Calculated properties

When CuVO3 (space group I4/mmm) is calculated with r²SCAN+U, the magnetic moment is 0.00 μB/atom.

When ZnZr₂ (space group I4/mmm, no. 139) is calculated with PBE, the shear modulus is 36 GPa and the Young's modulus is 95 GPa.